Calculated properties

With HSE06, we obtain for SrAg2SnSi [I4mm] a softest optical mode frequency at q = 0 (negative if unstable) of 54.97 cm-1.

Calculations on LaPtSiN [P4/nmm] with PET-OMat-S (machine-learned potential) yield a softest optical mode frequency at q = 0 (negative if unstable) of 58.20 cm-1.

Calculations on AgIn3P2Se2 [P-4m2] with r2SCAN yield a softest optical mode frequency at q = 0 (negative if unstable) of 28.19 cm-1.

With EAM (force field), we obtain for AuNi7 [Fm-3m] a softest optical mode frequency at q = 0 (negative if unstable) of 92.69 cm-1.